Simulation summary

Compound & Symmetry & Case & Theory & Remark & Result \\
\hline
CaCs2SSe3Zn2 & #8 & same cell size and shape as Cs2SrZn2Se3S & PET-OMat-S (machine-learned potential) & - & lowest optical phonon at the zone centre (negative if imaginary) 36.34 cm⁻¹ \\
VZn2 & #191 & - & PBEsol & not the ground state; doubtful & formation energy 0.1 eV/atom \\